Within r2SCAN+U+V, KPdCrF6 (F-43m) (element: Pd) is found to have an average U value from linear response theory with r²SCAN of 5.07 eV and an average metal–ligand intersite Hubbard V from linear response (r2SCAN) of 1.46 eV.
Lu(OH)3 (Cc) was studied in r²SCAN, where its density equals 5.66 g/cc, its energy relative to competing phases equals 19 meV per atom and its energy of cohesion equals 4.89 eV per atom.
Within r2SCAN+rVV10, LuInS2 (R-3m) is found to have a volume per atom of 24.1 Å3/atom.
Within r²SCAN, Na2O2 (P-62m) (metal: Na, role: anode) is found to have a V_avg (vs. Na, lower cutoff 0.05 V) of 1.68 V, a sodium storage capacity with a lower cutoff voltage of 0.05 V of 687 mAh/g and a ΔV/V (Na half-cell, discharged to 0.05 V) of 71 %.
Experimentally, Sn (I41/amd) has a cohesive energy of 303 kJ/mol (atomisation enthalpy). Experimentally, Sn (white tin (β, body-centred tetragonal), I41/amd) has a density of 7.3 g/cm³. Within r²SCAN, BC8 Sn is found to have a density of 6.12 g/cc, an energy relative to competing phases of 99 meV per atom, an energy of cohesion of 3.16 eV per atom and a N(E_F) of 0.18 per eV per atom.
Within r2SCAN+rVV10, NaAlTe2 (P-4m2) is found to have a heat of formation of -0.74 eV per atom.
SnBr2 (Pnnm) was studied in r2SCAN+rVV10, where its net magnetization equals 0.00 μB/atom.
Within r²SCAN, the (10-14) surface of CaHfN2 (R-3m) (against: water) is found to have a semilocal ionization energy of 3.46 eV and a semilocal electron affinity χ = E_vac − E_C of 2.60 eV.
Within r²SCAN, NiIn2Sn (P-3m1) is found to have a rigidity modulus of 40 GPa and a Young's modulus (Y) of 101 GPa.
Within r2SCAN+U, NiNbO4 (C2/m) is found to have a largest local moment of 1.12 Bohr magnetons.
Within r²SCAN, GdAu4In (F-43m) is found to have a heat of formation of -0.46 eV per atom.
CuFeTeSe (I2_12_12_1) was studied in r²SCAN, where its largest local moment equals 3.38 Bohr magnetons, its μ_0M equals 0.00 T and its energy by which FM order is favored over the best competing order equals -297 meV per magnetic atom.
antiperovskite Co3ZnC was studied in r²SCAN, where its net magnetization equals 0.00 μB/atom.
Within r²SCAN, Li4TeO5 (P-1) is found to have a computed band gap of 3.76 eV.
CoTcCl6 (R3) was studied in r2SCAN+U+rVV10, where its net magnetization equals 0.00 μB/atom.
Experiment gives FeB (Pnma) a saturation moment per atom of 0.56 μB (extrapolated to 0 K). beta-FeB (Pnma) was studied in r²SCAN, where its net magnetization equals 0.00 μB/atom.